compound  system  theory  remark  shortest H–F distance between the molecule and an inhibitor (H in the molecule, F in the inhibitor) [Å]  z(Hf, precursor) − z(top heavy atom, undisturbed layer) [Å]  net Bader charge of the adsorbed molecule [e]
amorphous SiO2 with 4.1 OH/nm²  tetrakis(dimethylamido)hafnium adsorbed on a full inhibitor layer of CF3COOH (bound by CF3COOH + OH* → C2O2F3* + H2O; 3.4 per nm²), less one molecule per cell,, A = 1.45 nm² per cell  r2SCAN+rVV10  one patch of a glass that a learned potential made; the slab has a lower form  2.39  0.0  0.05